Calculated properties

## C8H6O2 in P21/c, monoclinic
r2SCAN+D3(BJ) results
remark: doubtful: the cell may not be fully relaxed
isotropic shear modulus μ (Hill approximation): 5.00 GPa
E_VRH: 12.61 GPa

## Li2Ba7Cd2P12O40 in P-1
MACE-MPA-0 (machine-learned potential) results
isotropic shear modulus μ (Hill approximation): 23.11 GPa
E_VRH: 57.94 GPa
ν_VRH: 0.254
longitudinal wave speed cL in a polycrystal: 4.262 km/s
transverse acoustic velocity vT in polycrystalline form: 2.449 km/s
Debye temperature from elastic wave velocities: 327.4 K

## RuCo3Ag in R3m
PET-OMat-S (machine-learned potential) results
isotropic shear modulus μ (Hill approximation): 73.86 GPa
E_VRH: 194.1 GPa
single-crystal elastic constant C11: 328.4 GPa
single-crystal elastic constant C12: 136.3 GPa
single-crystal elastic constant C13: 91.66 GPa
single-crystal elastic constant C33: 281.0 GPa

## Mg-Sc compound Mg5Sc3 in Cmmm, orthorhombic
PET-OMAD-S (machine-learned potential) results
isotropic shear modulus μ (Hill approximation): 19.83 GPa
E_VRH: 51.67 GPa
ν_VRH: 0.303
longitudinal wave speed cL in a polycrystal: 5.443 km/s
transverse acoustic velocity vT in polycrystalline form: 2.896 km/s
Debye temperature from elastic wave velocities: 341.2 K

## Cr2RhPt in Cmmm
MACE-MPA-0 (machine-learned potential) results
remark: not the ground state
isotropic shear modulus μ (Hill approximation): 124.4 GPa
E_VRH: 301.4 GPa
ν_VRH: 0.212
longitudinal wave speed cL in a polycrystal: 5.302 km/s
transverse acoustic velocity vT in polycrystalline form: 3.207 km/s
Debye temperature from elastic wave velocities: 440.0 K

## Mo4HfSiN2 in P-6m2, hexagonal
SevenNet-0 (machine-learned potential) results
isotropic shear modulus μ (Hill approximation): 41.00 GPa
E_VRH: 112.5 GPa
single-crystal elastic constant C11: 197.5 GPa
single-crystal elastic constant C12: 80.46 GPa
single-crystal elastic constant C13: 154.3 GPa
single-crystal elastic constant C33: 230.2 GPa

## Fe2CoMn3 in P2/m
PET-OMat-S (machine-learned potential) results
remark: not the ground state
isotropic shear modulus μ (Hill approximation): 99.07 GPa
E_VRH: 231.4 GPa
ν_VRH: 0.168
longitudinal wave speed cL in a polycrystal: 5.401 km/s
transverse acoustic velocity vT in polycrystalline form: 3.412 km/s
Debye temperature from elastic wave velocities: 504.0 K

## kesterite Cu2ZnSiS4
PET-MAD-S 1.6 (machine-learned potential) results
isotropic shear modulus μ (Hill approximation): 32.88 GPa
E_VRH: 86.75 GPa
single-crystal elastic constant C11: 106.1 GPa
single-crystal elastic constant C12: 65.67 GPa
single-crystal elastic constant C13: 67.16 GPa
single-crystal elastic constant C33: 106.7 GPa

## Nb-Mo compound NbMo in C2/m, monoclinic
PET-OMAD-S (machine-learned potential) results
isotropic shear modulus μ (Hill approximation): 64.54 GPa
E_VRH: 174.9 GPa
ν_VRH: 0.355
longitudinal wave speed cL in a polycrystal: 5.471 km/s
transverse acoustic velocity vT in polycrystalline form: 2.593 km/s
Debye temperature from elastic wave velocities: 342.3 K
measured: Nb0.5Mo0.5 (alloy, bcc, Im-3m): Debye temperature = 380 K (calorimetric)

## TaMo8 in I4/mmm
EAM (force field) results
isotropic shear modulus μ (Hill approximation): 116.2 GPa
E_VRH: 302.8 GPa
single-crystal elastic constant C11: 423.3 GPa
single-crystal elastic constant C12: 172.0 GPa
single-crystal elastic constant C13: 171.3 GPa
single-crystal elastic constant C33: 420.4 GPa

## Ni-Cu-Ga compound Ni3Cu3Ga2 in Pmmm, orthorhombic
HSE results
isotropic shear modulus μ (Hill approximation): 68.90 GPa
E_VRH: 180.7 GPa
ν_VRH: 0.311
longitudinal wave speed cL in a polycrystal: 5.296 km/s
transverse acoustic velocity vT in polycrystalline form: 2.773 km/s
Debye temperature from elastic wave velocities: 406.5 K

## LaPtSbO6 in P312, trigonal
SevenNet-l3i5 (machine-learned potential) results
isotropic shear modulus μ (Hill approximation): 43.71 GPa
E_VRH: 118.3 GPa
single-crystal elastic constant C11: 210.8 GPa
single-crystal elastic constant C12: 126.2 GPa
single-crystal elastic constant C13: 100.5 GPa
single-crystal elastic constant C33: 160.1 GPa

## tantalum hafnium chromium nitride (Ta2Hf3CrN6) in C2/m, monoclinic
PET-OMat-S (machine-learned potential) results
isotropic shear modulus μ (Hill approximation): 137.0 GPa
E_VRH: 349.4 GPa
ν_VRH: 0.275
longitudinal wave speed cL in a polycrystal: 5.872 km/s
transverse acoustic velocity vT in polycrystalline form: 3.269 km/s
Debye temperature from elastic wave velocities: 485.1 K

## Zr4Se3S in C2, monoclinic
PET-OMat-S (machine-learned potential) results
isotropic shear modulus μ (Hill approximation): 71.27 GPa
E_VRH: 178.4 GPa
ν_VRH: 0.252
longitudinal wave speed cL in a polycrystal: 5.670 km/s
transverse acoustic velocity vT in polycrystalline form: 3.265 km/s
Debye temperature from elastic wave velocities: 399.8 K

## Ba-Zn-Au compound Ba6ZnAu in I4/mmm, tetragonal
PET-MAD-S 1.6 (machine-learned potential) results
isotropic shear modulus μ (Hill approximation): 7.14 GPa
E_VRH: 18.31 GPa
single-crystal elastic constant C11: 20.64 GPa
single-crystal elastic constant C12: 15.42 GPa
single-crystal elastic constant C13: 8.26 GPa
single-crystal elastic constant C33: 21.98 GPa

## strontium gold arsenide (SrAuAs) in P63/mmc, hexagonal, using the SrAuP cell parameters
r²SCAN results
isotropic shear modulus μ (Hill approximation): 44.37 GPa
E_VRH: 114.1 GPa
single-crystal elastic constant C11: 200.3 GPa
single-crystal elastic constant C12: 98.25 GPa
single-crystal elastic constant C13: 41.92 GPa
single-crystal elastic constant C33: 103.3 GPa